Simulation summary

We ran r2SCANh on CsScTe2 (Ama2, #40) (keeping the CsAlTe2 lattice) and found that its calculated Eg^dir is 2.200 eV. We ran RS-DDH on TlNO2 (P3121, #152) ((0001) biaxial strain, ε = -2.4%) and found that its calculated Eg^dir is 3.686 eV. We ran BEEF-vdW on IrCu4Ag (P3m1, #156) (+3% [11-20] uniaxial strain, lateral dimensions fixed) and found that its elastic strain energy is 7.115 meV atom⁻¹ and its uniaxial stress σ (positive in tension) is 5.588 GPa. When Pd6NiBi (P4/mmm, #123) is calculated with r²SCAN (remark: doubtful), the mean atomic volume is 15.7 Å³ per atom. We ran GGA-PBEsol on Sr3Ru2O7 (I4/mmm) (-0.8% biaxial strain in the (001) plane) and found that its density of states within about 0.4 eV of the Fermi energy is 0.574 states/eV per atom, its spin polarization P close to the Fermi level is -0.61 % and its largest atomic spin magnetic moment is 0.699 μB. We ran HSE06+D3 on SeBr3 (Cm, #8) (remark: doubtful) and found that its mh* (harmonic average over directions) is 3.051 m₀. When Ti2TaSn (P42/mmc, #131) ((001) biaxial strain, ε = +1%) is calculated with r²SCAN, the density of states within about 0.2 eV of the Fermi energy is 1.565 states/eV per atom, the elastic strain energy is 3.112 meV atom⁻¹ and the mean in-plane stress σ∥ (positive = tensile) is 2.576 GPa. When LuFeGa5 (P4/mmm, #123) is calculated with HSE03, the calculated energy gap is 0.00 eV. When NbAu (Pnma) is calculated with HISS, the mean atomic volume is 17.5 Å³ per atom. We ran r²SCAN on RbGaHf2O6 (P4/mmm, #123) ((110) biaxial strain, ε = +4.5%) and found that its electron band mass is 0.47 m₀. When MgCd2Zn4Te7 (R3m, #160) ((0001) biaxial strain, ε = +1.5%) is calculated with r²SCAN, the length of lattice vector a is 4.504 Å, the c lattice constant is 75.94 Å, the mass density is 5.242 g/cc, the average nearest-neighbor distance ⟨dNN⟩ is 2.696 Å, the minimum first-shell distance around Te is 2.645 Å and the largest Te–ligand distance in the first coordination shell is 2.829 Å. We ran GGA-PBEsol on La3CuZn2CdSi2 (Amm2) and found that its formation enthalpy is -0.48 eV atom⁻¹. We ran HSE06 on HfZrTi2As2 (Cmcm, #63) and found that its calculated energy gap is 0.00 eV. When NiF3 (R-3, #148) is calculated with r²SCAN, the magnetization M is 0.25 μ_B/atom. When Al4Se3S2 (C2/m) (on the lattice of In4Se3S2) is calculated with GGA-PBEsol, the density of states within about 0.2 eV of the Fermi energy is 0.270 states/eV per atom. We ran HSE06 on RhC4N2H4Br2 (Cmmm, #65) (remark: doubtful) and found that its calculated energy gap is 0.78 eV. We ran GGA-PBEsol on Mn6FeInO2 (Fm-3m, #225) and found that its density of states within about 0.2 eV of the Fermi energy is 0.673 states/eV per atom, its spin polarization P close to the Fermi level is -25.63 %, its shear modulus (VRH average) is 48.95 GPa, its Young's modulus (Voigt–Reuss–Hill average) is 130.3 GPa, its stiffness matrix element C11 is 185.0 GPa and its stiffness matrix element C12 is 100.8 GPa. When MgAl2Se2S2 (C2, #5) is calculated with r²SCAN, the bulk elastic modulus is 45 GPa. When IrNiAg3Pt2 (Cm) is calculated with r²SCAN, the magnetization M is 0.28 μ_B/atom. When Ta4Pd3Pt (Fmm2) is calculated with GGA-PBEsol, the formation enthalpy is -0.38 eV atom⁻¹. We ran PET-OMAD-S (machine-learned potential) on Rh2In2Sn (P-3m1, #164) and found that its shear modulus (VRH average) is 48.81 GPa, its Young's modulus (Voigt–Reuss–Hill average) is 129.5 GPa, its stiffness matrix element C11 is 187.2 GPa, its stiffness matrix element C12 is 98.94 GPa, its stiffness matrix element C13 is 84.52 GPa and its stiffness matrix element C33 is 207.8 GPa. We ran MACE-MPA-0 (machine-learned potential) on Zr2Fe2In (P4/mbm, #127) and found that its lowest Γ-point phonon frequency excluding acoustic modes (imaginary reported as negative) is 88.08 1/cm. When Pb3CdTe4 (P-43m, #215) is calculated with PBE0, the calculated energy gap is 1.31 eV. When HfZrN2 (C2/m) (+1% biaxial strain in the (001) plane) is calculated with r²SCAN, the density of states within about 0.4 eV of the Fermi energy is 0.306 states/eV per atom, the elastic strain energy is 3.499 meV atom⁻¹ and the mean in-plane stress σ∥ (positive = tensile) is 4.941 GPa. When Ge2Te5 (C2/m, #12) is calculated with PET-MAD-S 1.6 (machine-learned potential), the formation enthalpy is 0.01 eV atom⁻¹. When alpha-O ((100) biaxial strain, ε = -1.5%) is calculated with HSE06+D3(BJ), the magnetization M is 1.00 μ_B/atom. We ran HSE06 on PtCuSn6 (R-3, #148) (keeping the PtAgSn6 lattice) and found that its density of states within about 0.2 eV of the Fermi energy is 0.327 states/eV per atom. When RuCoNiSi6 (Imm2, #44) (at 9 GPa) is calculated with r²SCAN, the largest Si–ligand distance in the first coordination shell is 2.874 Å and the volume change is -4.196 %. We ran r²SCAN on ordered Sn3Te0.5Se0.5 (Pmm2, #25) and found that its calculated energy gap is 0.00 eV. When Mo2MnS2Se4 (P3m1, #156) is calculated with r2SCAN+rVV10 (remark: not the ground state), the density of states within about 0.2 eV of the Fermi energy is 0.193 states/eV per atom, the spin polarization P close to the Fermi level is 87.27 % and the largest atomic spin magnetic moment is 3.331 μB. When Ag2CoSiTe4 (I-4, #82) is calculated with PET-OMat-S (machine-learned potential) (remark: not the ground state), the bulk elastic modulus is 45 GPa. When Cs3RbOI2 (Immm, #71) is calculated with AM05, the formation enthalpy is -1.63 eV atom⁻¹.